- tetragonal calcium molybdenum oxide (space group No. 141), neutral V_{O}, supercell of 48 atoms: DD-RSH-CAM computed E_gap (HOMO-LUMO) 3.937 eV
- monoclinic TaTe2Br2 (space group No. 12): LDA computed E_gap (HOMO-LUMO) 0.000 eV
- tetragonal K2TlFeO4 (space group No. 82), Ti_{Fe}, substitution level 1/4: GGA-PBEsol (remark: not the ground state) computed E_gap (HOMO-LUMO) 0.000 eV
- orthorhombic Ga7PAs2Sb4 (space group No. 44), neutral V_{Sb} (site 1 of 4), supercell of 28 atoms: r²SCAN+rVV10 computed E_gap (HOMO-LUMO) 0.000 eV
- monoclinic ordered Hg0.125Zn0.875Se0.125Te0.875 (space group No. 6), Bi_{Te} (site 3 of 7), substitution level 1/14: M08-HX computed E_gap (HOMO-LUMO) 0.000 eV
- rhombohedral FrRhF6 (space group No. 148), O_{F}, substitution level 1/18: HISS computed E_gap (HOMO-LUMO) 2.662 eV, total spin moment m_s of the cell 1 μ_B, highest spin moment of any atom 1.292 μ_B
- rhombohedral BiInMn2O6 (space group No. 146): sX-LDA computed E_gap (HOMO-LUMO) 0.565 eV, highest spin moment of any atom 4.569 μ_B
- triclinic CdHg5Te6 (space group No. 1), neutral H_{i}, supercell of 24 atoms: r²SCAN+D4 computed E_gap (HOMO-LUMO) 0.000 eV